| Crystal | Symmetry | Case | Theory | Result |
|---|---|---|---|---|
| monoclinic RuO4 | C2/c, #15 | - | r2SCAN+D3(BJ) | computed direct band gap 2.653 eV |
| monoclinic Cd2Zn4S2TeSe3 | Cm, #8 | [001] axis strained uniaxially by -2% | HSE06 hybrid DFT | computed band-gap energy 1.85 eV |